Computed values

Within LDA, Mg4SiGeO8 (F-43m) (remark: doubtful: it includes the strain energy of another functional's geometry) is found to have a ΔH_mix relative to Mg₂SiO₄ (Fd-3m) and Mg₂GeO₄ (Fd-3m) of 4.474 meV per atom.